Task: estimate the DFT-HSE06 result for tetragonal Be₁₂Fe (space group I4/mmm, No. 139).
Answer: near-Fermi-level density of states (DOS, window half-width ≈ 0.4 eV) 0.121 states/eV per atom

Task: estimate the DFT-PBEsol result for a neutral aluminum antisite on the platinum site (8-fold site) in tetragonal Y₂TiPt₃Al₄ (space group P-4m2, No. 115) (30-atom simulation cell).
Answer: near-Fermi-level density of states (DOS, window half-width ≈ 0.4 eV) 0.673 states/eV per atom

Task: estimate the GFN1-xTB (tight binding) result for rhombohedral GeSi₁₂C (space group R3m, No. 160).
Answer: near-Fermi-level density of states (DOS, window half-width ≈ 0.4 eV) 0.109 states/eV per atom

Task: estimate the OFR2 result for a neutral ruthenium antisite on the silicon site (site 3 of 3) in monoclinic Ru₃PtPd₂Si₃ (space group Pm, No. 6) (36-atom simulation cell).
Answer: near-Fermi-level density of states (DOS, window half-width ≈ 0.4 eV) 0.708 states/eV per atom

Q: What does DFT-r2SCAN give for nickel at the platinum position in Cu3Au-type MnPt₃ (on 1 of 24 sublattice sites)?
A: The near-Fermi-level density of states (DOS, window half-width ≈ 0.4 eV) is 0.652 states/eV per atom, the spin polarization P close to the Fermi level is 11.56 %, the net spin magnetisation per cell is 36.65 Bohr magnetons and the max. atomic spin moment ms is 3.976 Bohr magnetons.

Q: What does r2SCAN+rVV10 give for Cu substituting for Ni (site 1 of 5) in Fe3CoNi12 (space group P4/mmm) (4.17% Cu)?
A: The near-Fermi-level density of states (DOS, window half-width ≈ 0.4 eV) is 0.727 states/eV per atom, the spin polarization P close to the Fermi level is -63.26 %, the net spin magnetisation per cell is 39.24 Bohr magnetons and the max. atomic spin moment ms is 3.199 Bohr magnetons.

Q: What does DFT-PBEsol give for a neutral scandium antisite on the aluminum site in rhombohedral ScV₂AlO₆ (space group R3, No. 146) (40-atom simulation cell)?
A: The near-Fermi-level density of states (DOS, window half-width ≈ 0.4 eV) is 0.456 states/eV per atom, the spin polarization P close to the Fermi level is 96.13 %, the net spin magnetisation per cell is 16 Bohr magnetons and the max. atomic spin moment ms is 1.553 Bohr magnetons.

Task: estimate the DFT-r2SCAN result for hexagonal LaRh₃Ga₂ (space group P6/mmm, No. 191).
Answer: near-Fermi-level density of states (DOS, window half-width ≈ 0.4 eV) 0.496 states/eV per atom